Calculated properties

- Si5C (P-3m1), neutral Si vacancy (site 2 of 5), 36-atom cell, Si-rich: DFT (LDA) (remark: doubtful: it includes the strain energy of another functional's geometry) E_f 2.08 eV